With DFT (r2SCAN), we obtain for the O₂ interstitial in amorphous In-Zn oxide with a cation ratio of In:Zn = 1:5 (remark: a learned potential made the glass; not checked against measurements, and a related check on crystals missed) a standard deviation over sites beside voids of the effective correlation energy U of 0.50 eV.